According to r²SCAN on r²SCAN+rVV10 geometries, a C atom (bonded to 2 H, C and Ru; one of 2 alike) of intact adsorbed tricarbonyl(2,3-dimethylbutadiene)ruthenium on bare Ru(0001) (coverage 0.99 per nm²) (remark: at best metastable, as a reacted form is lower; a charge-transfer final state, so the main line may lie higher) has a Bader charge on C in the core-hole state, including the charge of the hole of -1.19 e and an increase in the adsorbate's Bader electron population with the core hole (an overestimate of the charge transfer) of 0.80.